First-principles data

Crystal & Space group & Theory & Formation energy from the elements [eV per atom] \\
\hline
Ga$_{3}$PAs$_{2}$ & I$\bar{4}$m2 & DFT-LDA & -0.35 \\
CaSn$_{2}$Bi$_{2}$ & P6$_{3}$/mmc & DFT-LDA & -0.20 \\